First-principles data

CoPd$_{3}$ intermetallic (P4/mmm, #123) by r²SCAN → net magnetization 0.7 μB per atom; vs observed: CoPd3 (phase not stated): saturation moment per atom = 0.85 μB (extrapolated to 0 K and infinite field, magnetic induction)
Cd4SSe2Te (P-4m2), at 4 GPa by r²SCAN → lowest Γ-point phonon frequency excluding acoustic modes (imaginary reported as negative) 21.54 1/cm
TiTa$_{2}$CN$_{2}$ (P3m1, #156) by optB86b-vdW → net magnetization 0.1 μB per atom
NaLa2RuO6 (C2/m) by DFT-LDA (remark: not the ground state) → net magnetization 0.3 μB per atom